First-principles data

Ag diffusion along the Σ3 (111)[1-10] symmetric tilt grain boundary in bcc Mo; RPBE (remark: the same calculation in r2SCAN missed its lab check); activation energy including any defect formation (along [1-10]) 2.07 eV; activation energy including any defect formation (along [11-2]) 2.07 eV; activation energy in the easiest direction minus the bulk's -1.45 eV; activation energy in the easiest direction minus the bulk's, plus the segregation energy -2.66 eV
Th diffusion along the Σ3 (111)[1-10] symmetric tilt grain boundary in fcc Ir; r²SCAN (remark: this method missed its lab check); activation energy including any defect formation (along [1-10]) 2.71 eV; activation energy including any defect formation (along [11-2]) 2.71 eV; activation energy in the easiest direction minus the bulk's -0.29 eV; activation energy in the easiest direction minus the bulk's, plus the segregation energy -0.50 eV
silicon diffusing through bulk rhodium; r²SCAN (remark: this method missed its lab check); activation energy including any defect formation 2.86 eV
diffusion of F along the (112̄4)[11̄00] symmetric tilt GB in hcp Ru; r²SCAN (remark: this method missed its lab check); activation energy including any defect formation (along [1-100]) 1.30 eV; activation energy including any defect formation (along [22-4-3]) 1.31 eV; activation energy in the easiest direction minus the bulk's -0.64 eV; activation energy in the easiest direction minus the bulk's, plus the segregation energy -2.51 eV